DFT results

AlFeLa2O6 in R-3, (0001) biaxial strain, ε = -3% by PBEsol (remark: doubtful) => net magnetization 0.10 μB/atom
HgIPZn in Pmm2, (001) biaxial strain, ε = -2% by LDA => hole effective mass (harmonic mean over directions) 0.314 mₑ, strain energy 5.357 meV/atom, mean biaxial stress (tension positive) -1.610 GPa